DFT results

Cu4 Sc1 Si4 Y3 in C2/m
functional: DFT (PBEsol)
remark: doubtful: the cell and its end members may not have kept one structure
energy of mixing from YCuSi and ScCuSi in the P63/mmc structure: 10.59 meV/atom